Task: estimate the PET-MAD-S 1.6 (machine-learned potential) result for Sn2GeSi (R3m).
Answer: VRH shear modulus G 25.68 GPa, Hill-averaged Young's modulus 66.26 GPa, C11 88.84 GPa, C12 35.02 GPa, C13 31.46 GPa and C33 100.7 GPa

Task: estimate the rMS-RPBEl result for Pb3Zn3S2Se4 (Cm) (remark: doubtful: it includes the strain energy of another functional's geometry).
Answer: formation enthalpy -0.43 eV atom⁻¹

Task: estimate the PBEsol+D3 result for InGa3P2As2 (P3m1).
Answer: theoretical smallest direct gap 0.595 eV

Q: What does PBEsol give for Mg3Hg2STe4 (R3m) (ε_[1-100] = +3%, uniaxial)?
A: The theoretical smallest direct gap is 0.240 eV.

Q: What does vdW-DF give for Y2OsPt3Si4 (P-4m2)?
A: The density of states N(E) averaged over approximately EF ± 0.2 eV is 0.316 states/eV per atom.

Q: What does PBEsol+DMFT give for 1T-NbS2 (ε_[0001] = -1%, uniaxial)?
A: The largest screened d-shell local moment in the paramagnetic phase is 0.161 Bohr magnetons, the instantaneous d-shell moment (maximum over sites) is 1.674 Bohr magnetons and the quasiparticle mass enhancement 1/Z is 1.113.

Q: What does OFR2 give for CaNi3CuB (P6/mmm)?
A: The mean atomic volume is 12.3 A^3/atom.

Q: What does PET-OMat-S (machine-learned potential) give for V4W5 (I4/mmm)?
A: The C44 is 62.16 GPa, the isotropic Poisson ratio (VRH) is 0.362, the polycrystalline longitudinal sound velocity is 4.927 km/s, the vt (polycrystal) is 2.293 km/s and the θD from the mean sound velocity is 312.4 K.

Q: What does PBEsol give for SrHfSe3 (Amm2)?
A: The formation enthalpy is -1.44 eV atom⁻¹.

Q: What does RPA@r2SCAN give for Au2MgZn (P4/mmm)?
A: The formation enthalpy is -0.42 eV atom⁻¹.

Q: What does HSE06 give for β-PbO2 (P42/mnm) (+1% biaxial strain in the (001) plane)?
A: The theoretical band gap is 0.21 eV.
Experimentally, unstrained PbO2 (β, P42/mnm) has an optical gap of 1.7 eV.

Q: What does MACE-MPA-0 (machine-learned potential) give for BaCu2Se2 (Pnma) (+2.4% biaxial strain in the (001) plane, other dimensions held)?
A: The energy relative to the unstrained structure is 8.813 meV atom⁻¹ and the direction-averaged in-plane stress σip (positive for tension) is 2.462 GPa.